DFT results

Pt2AuSi4 (R-3m, rhombohedral) was studied in r²SCAN, where its plasma frequency ω_p equals 5.36 eV, its square root of the mean-square Fermi velocity equals 8.88 ×10⁵ m/s, its λ × ρ_0 equals 15.6 ×10⁻¹⁶ Ω m², its lowest free-carrier plasma energy equals 3.60 eV, its Drude plasma energy (maximum over directions) equals 6.05 eV and its electrical resistivity times electron mean free path (ρ·λ) for transport along the best axis equals 12.5 ×10⁻¹⁶ Ω m². Within r²SCAN, Sc3NiCu2Al3 (P-62m, hexagonal) is found to have an interband imaginary permittivity ε″ at 0.5 eV of 27, an interband imaginary permittivity ε″ at 0.75 eV of 50, an interband imaginary permittivity ε″ at 1 eV of 27, an interband imaginary permittivity ε″ at 1.25 eV of 30, an interband imaginary permittivity ε″ at 1.5 eV of 28 and an interband imaginary permittivity ε″ at 2 eV of 22.